a free-standing (001) film of 6 cation layers cut from monoclinic (P21/c) Hf0.5Zr0.5O2 (Hf and Zr in alternate planes, 2×1 cell, bare, doped with 1 N for O and 1 F for O per 53 Å² cell, dopants in the second cation layer at the face with the lower vacuum level before doping) was studied in r2SCAN+rVV10 (remark: not checked against measurements), where its N doping energy relative to HF and NH₃ as reactants and H₂O as product equals 1.845 eV per N and its vacuum-level step of the doped film minus that of the undoped film (each as the originally higher-level face minus the other) equals 0.39 eV.